{"compound": "ScCuO2", "space_group": "C2/m", "observed": "ScCuO2 (phase not stated): optical gap = 3.3 eV", "method": "GW (G0W0@r²SCAN)", "computed Eg [eV]": 3.43}